formula & space group & case & theory & remark & result \\
\hline
W at the Σ5 (310)[001] symmetric tilt grain boundary in bcc Mo & - & one solute atom per 0.78 nm² & DFT-r2SCAN & not checked against measurements & free-surface segregation energy, ΔE$_{seg}$^FS, relative to substitutional solute in bulk Mo, for the lowest-energy site on either fracture surface (negative = segregation favored) 0.00 eV \\
2H-WSe2 & P63/mmc & Au on W's site & DD-RSH-CAM & - & nearest-neighbour Au–Se distance, charge state +1 2.46 Å; off-center distance of the Au dopant, charge state +1 0.54 Å; nearest-neighbour Au–Se distance, charge state 0 2.47 Å; off-center distance of the Au dopant, charge state 0 0.58 Å; nearest-neighbour Au–Se distance, charge state -1 2.46 Å; off-center distance of the Au dopant, charge state -1 0.60 Å \\
pseudomorphic Os overlayer on Cu(110) & - & - & rev-vdW-DF2 & the same calculation in r2SCAN+rVV10 missed its lab check on wetting; a stack has a lower form in a 2×2 cell & energy change per atom on transferring metal from its unstrained bulk to monolayer 1 (negative when it wets) 2.07 eV; energy cost per atom of growing monolayer 2 from strain-free bulk metal -0.21 eV; difference in surface energy between the 1 ML-covered and clean substrate, film atoms referenced to the bulk metal 3.60 J/m^2; E$_{b}$ per atom at 1 ML vs. free atoms (positive = bound) 6.65 eV; energy per atom to bury the first monolayer beneath the top substrate layer -0.84 eV \\
the intermediate in the aqueous cleavage of the Si-Si bond of Si(SiH3)2(OH)-SiH3 (a cluster model of silicon) by HF2⁻ & - & 6 further explicit waters, etchant at 1 mol/L, associative path; at this point: adduct & B3LYP-D4/C-PCM & - & Si(central)–Si(leaving) bond length 2.452 Å; interatomic distance between Si and F in the new bond 1.881 Å; angle subtended at the central atom by the added group and the leaving group 179 deg \\